Simulation summary

Compound; Space group; System; Functional; Remark; Result
rhombohedral F6LiOs; R-3, No. 148; (10-10) surface plane, film 4.6 angstroms in thickness; mBEEF; -; largest local spin magnetic moment μ_spin 2.255 μ_B
orthorhombic AgAlSe4Sn; Imma, No. 74; Sb_Se (next to 1 Ag, 2 Al and 1 Sn), 1 out of 16; DFT (LDA); -; calculated HOMO-LUMO gap 0.000 eV
LuOF; R-3m; -; DFT-PBEsol; -; atomic volume 12.3 A^3/atom
trigonal Mg2Pd3Sn; P-3m1, No. 164; (10-10) surface plane, film 15.6 angstroms in thickness; DFT (r2SCAN); -; DOS within ~0.2 eV of EF 0.366 states/eV per atom
tetragonal Mg4SrY3; P4/mmm, No. 123; Ag_Mg, 1 out of 16; hybrid DFT (HSE06); doubtful: it includes the strain energy of another functional's geometry; substitutional energy -0.28 eV
monoclinic Br2Cl3Tl5; C2/m, No. 12; (010) surface plane, film 6.6 angstroms in thickness; vdW-DF2; -; calculated lowest direct bandgap 2.635 eV
orthorhombic Mo2ReS8V; Imm2, No. 44; -; DFT (LDA); doubtful: it includes the strain energy of another functional's geometry; formation energy -1.04 eV per atom
monoclinic H3HgP; P2_1/m, No. 11; two-dimensional (2D) nanosheet, 2L; r2SCAN+rVV10; -; z_max − z_min of the atomic positions 11.29 Å
In2ZrF6; P-3m1; -; r2SCAN+rVV10; -; formation energy -3.04 eV per atom
tetragonal GaRh2Ta; P4/mmm, No. 123; (110) surface plane, film 8.1 angstroms in thickness; r2SCAN+SOC; -; work function Φ 4.59 eV
tetragonal Al4Ni5Sc; P4/mmm, No. 123; Mn_Ni (14-fold site), 1 out of 20; DFT (LDA); doubtful: it includes the strain energy of another functional's geometry; substitutional energy 0.98 eV
AgIn; -; (100) film, about 13 Å thick (on the ordered crystal's own axes), with Al for the outermost In; HSE12s; -; work function Φ 4.30 eV
triclinic CrS6V2; P-1, No. 2; -; rVV10; -; "DOS within ~0.4 eV of EF 0.550 states/eV per atom; spin polarisation of the electronic states near the Fermi level -17.37 %; largest local spin magnetic moment μ_spin 1.996 μ_B"
Zn2In3; P63/mmc; neutral In-on-Zn antisite, 30-atom cell; r2SCAN+D3(BJ)-ATM+SOC; -; DOS within ~0.4 eV of EF 0.349 states/eV per atom
hexagonal Si3Y5; P6_3/mcm, No. 193; Au_Si, 1 out of 12; DFT (r2SCAN); -; substitutional energy 0.56 eV
tetragonal Ga3LaRh; I4mm, No. 107; (100) surface plane, film 4.3 angstroms in thickness; HISS; -; work function Φ 3.99 eV
tetragonal As4Cd2SiSn; I-4, No. 82; Pb_Sn, 1 out of 4; DFT-PBEsol; -; substitutional energy 0.66 eV
SrScAgSSe2; Cmcm; (110) surface, 11.5 Å film; PET-OMat-S (machine-learned potential); -; surface energy σ 0.47 J/m²
IrCoGe2; P4/mmm; (110) surface, 6.2 Å film; DFT-PBEsol; -; "mean distance to the closest neighbouring atom 2.489 Å; extent of the slab's atomic coordinates along the surface normal 4.425 Å; minimum interatomic distance 2.359 Å"
PtCu2Ni4; P-1; -; DFT (r2SCAN); -; "DOS within ~0.4 eV of EF 0.973 states/eV per atom; spin polarisation of the electronic states near the Fermi level -64.81 %; largest local spin magnetic moment μ_spin 0.702 μ_B; mixing enthalpy with respect to R-3 PtNi6 and R-3 PtCu6 43.05 meV per atom"
rhombohedral LaSSeY; R3m, No. 160; -; DFT (LDA); doubtful: it includes the strain energy of another functional's geometry; formation energy -2.15 eV per atom
orthorhombic Ag5Au6Ge; Immm, No. 71; (001) surface plane, film 12.2 angstroms in thickness; DFT (r2SCAN); doubtful: the k-mesh, or the interpolation on it, may be too coarse; DOS within ~0.2 eV of EF 0.238 states/eV per atom
Ni3V2O8; Cmce; Ru substituting for V, 1 in 4; hybrid DFT (HSE06); -; "unit-cell edge length a 5.926 Å; length of lattice vector b 11.43 Å; unit-cell edge length c 8.264 Å; average of the 4 shortest interatomic distances from the doping site 1.820 Å; lattice volume change on a per-atom basis 0.756 %"
GeRu2Ta; -; film with its surfaces parallel to the (100) planes, ≈8-Å-thick layer with the outermost Ru substituted by Os, indices in the ordered crystal's lattice basis; DFT (r2SCAN); -; work function Φ 4.64 eV
rock-salt MgSe; Fm-3m; Sn substituting for Se, 1 in 27; DFT-PBEsol; -; "net spin magnetic moment per cell 2 μ_B; largest local spin magnetic moment μ_spin 0.571 μ_B"
cubic Al4ScY; F-43m, No. 216; Zr_Sc, 1 out of 8; AM05; doubtful: it includes the strain energy of another functional's geometry; substitutional energy -0.18 eV
Cu2ZnSnS4; I-42m; Ru substituting for Cu, 1 in 8; CAM-B3LYP; -; "calculated widest gap in the density of states around EF 3.538 eV; calculated HOMO-LUMO gap 3.538 eV; net spin magnetic moment per cell 3 μ_B; largest local spin magnetic moment μ_spin 2.164 μ_B"
rhombohedral C2CrTaV; R3m, No. 160; (11-20) surface plane, film 4.5 angstroms in thickness; DFT-PBEsol; -; DOS within ~0.2 eV of EF 0.748 states/eV per atom
SSb6Te8; -; V_Sb^{×} (site 3 of 3) in a sheet, relative to the pure elements, supercell of 30 atoms; DFT-PBEsol; -; formation energy 1.96 eV
Sr2Au4Al3Ge; P-4m2; Ga substituting for Ge, 1 in 4; hybrid DFT (HSE06); -; substitutional energy -0.41 eV
triclinic FeSc5; P-1, No. 2; -; DFT-PBEsol; -; atomic volume 20.7 A^3/atom
monoclinic Ag2AlCdTe4; C2, No. 5; -; optB88-vdW; -; DOS within ~0.4 eV of EF 0.525 states/eV per atom